First-principles data

At the PBE+D3(BJ) level, ordered Hf0.2Ti0.8Se2 (P-3m1, no. 164) (-0.75% uniaxial strain along [1-100]) shows a mean ε_trans of 0.142 %.
At the DFT (PBEsol) level, Al3As2Sb (I-4m2, no. 119) shows a stiffness matrix element C13 of 49.11 GPa, a stiffness matrix element C33 of 95.31 GPa, a stiffness matrix element C44 of 44.60 GPa, a VRH Poisson's ratio of 0.272, a Vickers hardness (empirical model) of 5.271 GPa and a polycrystalline longitudinal sound velocity of 5.339 km s⁻¹.
According to HSEsol, Cr2NiO3 (P-3m1, no. 164) has a calculated Eg of 0.00 eV.
According to WC, Ni2PtPd (C2/m, no. 12) (-2% biaxial strain in the (001) plane) has a near-Fermi-level density of states (DOS, window half-width ≈ 0.2 eV) of 1.449 states/eV per atom, a mean carrier speed at the Fermi energy of 2.627 10⁵ m/s, a spin polarisation near the Fermi level of -68.26 % and a largest atomic spin magnetic moment of 0.773 μB.
At the r2SCAN meta-GGA level, Cr2WMoN4 (Pmm2, no. 25) (+1.5% biaxial strain in the (001) plane, other dimensions held) shows a calculated Eg of 0.00 eV.
At the DFT (PBEsol) level, zinc monoxide (ZnO) (R-3m, no. 166) (on the lattice of NiO) shows an incompressibility of 301 GPa. Experimentally, unstrained ZnO (P63mc) has a bulk modulus of 139.4 GPa (adiabatic).
According to DFT (PBE), Sc2BiAlO6 (R3, no. 146) has a volume per atom of 12.2 Å^3/atom.
According to MACE-MPA-0 (machine-learned potential), Zr2TiN (P6_3/mmc, no. 194) has a Voigt–Reuss–Hill shear modulus of 33.87 GPa, an E_VRH of 91.96 GPa, a stiffness matrix element C11 of 206.7 GPa, a stiffness matrix element C12 of 80.08 GPa, a stiffness matrix element C13 of 53.61 GPa and a stiffness matrix element C33 of 185.0 GPa.